Li2La2Rh4B (I4/mmm) by r2SCAN → average interband contribution to Im(ε) in the 800–2500 nm range 22
Lu₂AlSi₂ (Immm) by r2SCAN → average interband contribution to Im(ε) in the 800–2500 nm range 17